DFT results

Calculations on the gas-phase dissociative ionization e⁻ + As(SH)3 → As(SH)2 + SH⁺ + 2 e⁻ with CCSD(T)//ωB97X-D3(BJ) (remark: not checked against measurements) yield a thermodynamic threshold (T = 0 K) of 12.77 eV. Calculations on the gas-phase ion-pair formation e⁻ + SiEtCl3 → SiCl3⁻ + C2H5⁺ + e⁻ with PBE0-D3(BJ)//ωB97X-D3(BJ) (remark: not checked against measurements) yield a thermodynamic threshold (T = 0 K) of 9.07 eV. Calculations on the gas-phase dissociative ionization e⁻ + SnCl(OH)2 → Sn(OH)2 + Cl⁺ + 2 e⁻ with r2SCAN-D4//ωB97X-D3(BJ) (remark: not checked against measurements) yield a thermodynamic threshold (T = 0 K) of 15.05 eV. Calculations on the gas-phase ion-pair formation e⁻ + InMe(OtBu) → In(OtBu)⁺ + CH3⁻ + e⁻ with r2SCAN-D4//ωB97X-D3(BJ) (remark: not checked against measurements) yield a thermodynamic threshold (T = 0 K) of 8.83 eV. With ωB97M-V//ωB97X-D3(BJ), we obtain for the gas-phase dissociative electron attachment e⁻ + Ir(CO)2(NO) → Ir(CO)2 + NO⁻ (remark: not checked against measurements; unsure, as CCSD(T) disagrees) a thermodynamic threshold (T = 0 K) of 1.58 eV. Calculations on gas-phase negative ion formation via e⁻ + SnFCl3 → SnFCl2⁻ + Cl with PBE0-D3(BJ)//ωB97X-D3(BJ) (remark: not checked against measurements) yield a thermodynamic threshold (T = 0 K) of -0.51 eV. Calculations on the gas-phase dissociative electron attachment e⁻ + 4-FC6H4NH2 → C6H6N (SMILES Nc1cc[c]cc1) + F⁻ (parent molecule: 4-fluoroaniline) with CCSD(T)//ωB97X-D3(BJ) (remark: not checked against measurements) yield a thermodynamic threshold (T = 0 K) of 2.05 eV. Calculations on the gas-phase dissociative electron attachment e⁻ + PHEt → PEt⁻ + H with PBE0-D3(BJ)//ωB97X-D3(BJ) (remark: not checked against measurements) yield a thermodynamic threshold (T = 0 K) of 2.45 eV. Calculations on the gas-phase dissociative ionization e⁻ + MoCp2(OH)2 → MoCp(OH)2 + Cp⁺ + 2 e⁻ with r2SCAN-D4//ωB97X-D3(BJ) (remark: not checked against measurements; a ground state's spin is unsure) yield a thermodynamic threshold (T = 0 K) of 10.60 eV. Calculations on the gas-phase dissociative electron attachment e⁻ + SnH2(NHMe2) → SnH(NHMe2) + H⁻ with PBE0-D3(BJ)//ωB97X-D3(BJ) (remark: not checked against measurements) yield a thermodynamic threshold (T = 0 K) of 2.08 eV. Calculations on the gas-phase dissociative ionization e⁻ + IrCp(py) → Ir(py)⁺ + Cp + 2 e⁻ (py: pyridine) with B2GP-PLYP-D3(BJ)//ωB97X-D3(BJ) (remark: not checked against measurements) yield a thermodynamic threshold (T = 0 K) of 11.99 eV. Calculations on the gas-phase dissociative ionization e⁻ + SO(OH) → S(OH) + O⁺ + 2 e⁻ with PBE0-D3(BJ)//ωB97X-D3(BJ) (remark: not checked against measurements) yield a thermodynamic threshold (T = 0 K) of 18.79 eV. With PBE0-D3(BJ)//ωB97X-D3(BJ), we obtain for the gas-phase ion-pair formation e⁻ + MoO2(acac)2 → MoO(acac)2⁺ + O⁻ + e⁻ (acac: acetylacetonato) (remark: not checked against measurements) a thermodynamic threshold (T = 0 K) of 9.22 eV. Calculations on the gas-phase dissociative ionization e⁻ + IrCp(chd) → Ir(chd) + Cp⁺ + 2 e⁻ (chd: 1,3-cyclohexadiene) with r2SCAN-D4//ωB97X-D3(BJ) (remark: not checked against measurements) yield a thermodynamic threshold (T = 0 K) of 13.41 eV. With B2GP-PLYP-D3(BJ)//ωB97X-D3(BJ), we obtain for the gas-phase ion-pair formation e⁻ + MoO2(Me-amd) → MoO2⁻ + Me-amd⁺ (rearranged) + e⁻ (Me-amd: N,N'-dimethylacetamidinato) (remark: not checked against measurements) a thermodynamic threshold (T = 0 K) of 11.51 eV. With PBE0-D3(BJ)//ωB97X-D3(BJ), we obtain for the reaction AlCl3(PH3)(g) + e⁻ → AlCl3⁻(g) + PH3⁺(g) + e⁻ (remark: not checked against measurements) a thermodynamic threshold (T = 0 K) of 9.14 eV.